DFT results

With HSE06 on r2SCAN geometries, we obtain for an O atom (bonded to 3 In; 3.36 Å from the defect) at interstitial H (charge -1; as a hydroxyl; nearest metals Ga at 2.3 Å, In at 2.8 Å, In at 2.9 Å, In at 3.2 Å and In at 3.3 Å) in amorphous InGaZnO4 (remark: such values missed their lab check; a learned potential made the glass; it may ionize in a larger cell; metals trap two of the electrons, and in HSE06 such forms are almost never as stable as charge +1) a quadrupole coupling C_Q of ¹⁷O of 4.81 MHz.